Computed values

Compound & Symmetry & Theory & Result \\
\hline
MgS$_6$Ti$_3$ & P$\bar{3}$m1, trigonal & r2SCAN+rVV10 & magnetisation 0.12 T; spin polarisation at Fermi level 62 % \\
Cu4Mg2V6O21 & P1 & r2SCAN+U & magnetisation 0.053 T \\